Simulation summary

Within r²SCAN, the (110) surface of BaGa2B2O7 (space group Cmcm) is found to have a surface energy of 0.88 J/m2.
Within r²SCAN, the (110) surface plane of GaGd3O (space group Pm-3m, #221) is found to have a surface energy of 1.08 J/m2.
Within r²SCAN, the (001) surface of ZrNbGa (space group I4/mmm) is found to have a surface energy of 1.62 J/m2.
Within r²SCAN+rVV10, the (102) surface of In2GeS (space group I-42d) is found to have a surface energy of 0.67 J/m2.
Within r²SCAN+rVV10, the (001) surface of Na2PdO2 (space group Cmc21) (remark: may be polar) is found to have a surface energy of 0.74 J/m2.
Within r²SCAN, the (210) surface of Pb2ZrTiO6 (space group Fm-3m) is found to have a surface energy of 0.91 J/m2.
The (101) surface plane of HgCaSi2P4 (space group I-4, #82) was studied in r²SCAN (remark: perhaps lowered by a distortion), where its surface energy equals 0.65 J/m2.
The (10-11) surface plane of ScAsO3 (space group R3m, #160) was studied in r²SCAN (remark: may be polar), where its surface energy equals 1.73 J/m2.